DFT results

Cs-K-Au compound CsK3Au4 in Im-3m, No. 229 / MS2 / energy of mixing from CsAu and KAu in the Pm-3m structure: 20.83 meV/atom